Simulation summary

SnGe$_2$Sb$_2$Te$_6$ [R3m] / MACE-MPA-0 (machine-learned potential) (remark: doubtful: it includes the strain energy of another functional's geometry) / E$_{form}$ -0.14 eV per atom